Calculated properties

Calculations on In₅GaPAs₅ (P3m1, trigonal) (+0.75% biaxial strain in the (0001) plane) with BLYP yield a calculated band gap of 0.00 eV. With DFT (LDA), we obtain for Sc3AlN4 (C2/m) (remark: doubtful: the gap is so narrow that the bands may be crossed or inverted) a calculated band gap of 0.11 eV.